First-principles data

r²SCAN+rVV10 predicts that Ca-doped monoclinic Hf<sub>0.25</sub>Zr<sub>0.75</sub>O<sub>2</sub> (P21/c) with Ca on 6.25% of cation sites and charge-compensating vacancies on 3.12% of O sites (zero pressure, one Zr<sub>23</sub>Hf<sub>7</sub>Ca<sub>2</sub>O<sub>62</sub> SQS) has a mean BEC of Ca of 2.55 e, a mean BEC of Zr of 5.20 e, a mean BEC of Hf of 5.19 e and a mean BEC of O of -2.60 e.